Calculated properties

[r2SCAN+SOC] MgBaAsF(100) slab (P4/nmm), 6.5 Å slab: EA = 2.4 eV
[PBEsol+D3(BJ)] TlPbCsBr₆(112̄0) slab (P312), 3.8 Å slab: EA = 4.4 eV
[r²SCAN] Zn₂MgSSe₂(112̄0) slab (P3m1), 8.0 Å slab: EA = 3.3 eV
[HISS] Al₂NP(010) slab (Cm), 6.9 Å slab: EA = 3.3 eV
[r2SCAN+D3(BJ)-ATM] In2Te5 (C2/m), sheet, 3 layers: EA = 4.1 eV
[r²SCAN] AlGa₂BAs₄(010) slab (Cm), 5.7 Å slab: EA = 5.1 eV
[TASK] magnesium telluride (MgTe) (R3̄m), free-standing 2D crystal, 3 monolayers: EA = 2.1 eV
[PBEsol] dipotassium ditelluride (KTe) (P6₃/mmc), (112̄0) facet, 5.6 Å slab: EA = 2.1 eV
[N12] Ga₂MgSiN₄(100) slab (I4̄2m), 9.1 Å slab: EA = 5.6 eV
[LDA] cadmium(II) selenide (CdSe) (P4₂/mnm), (101) facet, 11.2 Å slab: EA = 4.7 eV; vs experiment: CdSe (hexagonal, P63mc): electron affinity = 4.95 eV
[r²SCAN] tetragonal YNbO4 (I41/a), (001) surface, 13.6 Å film: EA = 3.4 eV
[HSE03] NiGeO₃(112̄0) slab (R3̄), 7.4 Å slab: EA = 4.6 eV